Simulation summary

We ran RPBE on the (130) face of TaTi2C3 (Immm) (remark: on (130), O next to Ta, H to C) and found that its RPBE energy of H2O fragments coadsorbed on neighboring sites is -0.36 eV.
When the (110) surface of Fe3Co4 (I4/mmm) is calculated with RPBE (remark: on (110), next to Co and Fe), the RPBE energy of H2O fragments coadsorbed on neighboring sites is -0.92 eV.
We ran RPBE on the (111) face of Ru2YB2 (Fddd) (remark: on (111), O next to Y, H to Ru) and found that its RPBE energy of H2O fragments coadsorbed on neighboring sites is -1.51 eV.
We ran RPBE on the (001) face of MoZrN (P4/nmm) (remark: on (001), O next to Zr, H to N) and found that its RPBE energy of H2O fragments coadsorbed on neighboring sites is -0.15 eV.
We ran RPBE on the (001) face of Pd7Ni5 (C2/m) (remark: on the second side of (001), next to Ni and Pd) and found that its RPBE energy of H2O fragments coadsorbed on neighboring sites is 0.26 eV.
We ran RPBE on the (001) surface of Co5Ga6 (Immm) (remark: on (001), O next to Co and Ga, H to Co) and found that its RPBE energy of H2O fragments coadsorbed on neighboring sites is 0.29 eV.
When the (01-18) face of WTi3C4 (R-3m) is calculated with RPBE (remark: on (01−18), O next to Ti, H to C), the RPBE energy of H2O fragments coadsorbed on neighboring sites is -0.35 eV.
When the (110) surface of Ti4NiBi2 (I4/mcm) is calculated with RPBE (remark: on (110), next to Ti), the RPBE energy of H2O fragments coadsorbed on neighboring sites is -1.57 eV.
We ran RPBE on the (010) face of Ti4ScN5 (Immm) (remark: on (010), O next to Sc, H to N) and found that its RPBE energy of H2O fragments coadsorbed on neighboring sites is -0.34 eV.
When the (001) face of Bi3Tb4Te (I4/mmm) is calculated with RPBE (remark: on the TbBi side of (001), next to Tb), the RPBE energy of H2O fragments coadsorbed on neighboring sites is -0.20 eV.
When the (010) face of Bi2La3Te (Immm) is calculated with RPBE (remark: on (010), next to La), the RPBE energy of H2O fragments coadsorbed on neighboring sites is -0.56 eV.
We ran RPBE on the (01-12) surface of YZr2N3 (P-3m1) (remark: on (01−12), O next to Y, H to N) and found that its RPBE energy of H2O fragments coadsorbed on neighboring sites is -0.87 eV.
When the (010) face of Al5Ir3La2 (Ibam) is calculated with RPBE (remark: on (010), O next to Al and La, H to Ir), the RPBE energy of H2O fragments coadsorbed on neighboring sites is -1.78 eV.
When the (011) face of PtNiGe2 (P21/m) is calculated with RPBE (remark: on (011), O next to Ge, H to Ni and Pt), the RPBE energy of H2O fragments coadsorbed on neighboring sites is -0.13 eV.
When the (0001) face of Fe2Mn3Si3 (P63/mcm) is calculated with RPBE (remark: on (0001), O next to Fe, H to Mn), the RPBE energy of H2O fragments coadsorbed on neighboring sites is -1.14 eV.
We ran RPBE on the (001) face of MoTi4C5 (I4/m) (remark: on (001), O next to Ti, H to C) and found that its RPBE energy of H2O fragments coadsorbed on neighboring sites is -0.06 eV.